DFT results

quartz-type germanium(IV) oxide (10-11) surface, slab thickness = 13.8 Å / GGA-PBEsol / calculated band gap: 0.57 eV; vs experiment: bulk GeO2 (hexagonal, quartz type, P3121): band gap = 6.6 eV
Ta5Mo [P4/mmm] / GGA-PBEsol / bulk modulus B: 219 GPa
Ca3ScAu4 [P4/mmm], Ag substituting for Au (14-fold site), 1 in 16 / MACE-MPA-0 (machine-learned potential) / energy of substitution: 0.92 eV
MnNi2Cu (1 0 0) surface [I4/mmm], slab thickness = 3.6 Å / HSE06 (remark: doubtful) / E_vac − EF: 4.26 eV
RhPdO2 delafossite, neutral vacant rhodium site, calculated in a cell of 28 atoms / r²SCAN / mean radial shift ⟨Δr⟩ of the defect's first neighbours (negative if inward): 0.119 Å / maximum change in position of a host atom: 0.126 Å
Nb5Cr4Al [P4/mmm] / HISS / calculated band gap: 0.00 eV
Rb3LuF6 [C2/m], (010) surface, 6.6 Å film / HSE06 / surface energy per unit area: 0.23 J/m^2
γ′-TiCo3 / r²SCAN (remark: doubtful) / density of states N(E) averaged over approximately EF ± 0.4 eV: 0.752 states/eV per atom / spin polarization around the Fermi energy: -89.67 % / largest local spin magnetic moment μ_spin: 1.282 Bohr magnetons